Computed values

CuInPdTi (space group F$\bar{4}$3m, no. 216)
functional: PBEsol
remark: without LO-TO splitting
top zone-centre optical mode: 203 cm^-1

AlReSn (space group P4/nmm, no. 129)
functional: r2SCAN
V/N: 16.7 A^3/atom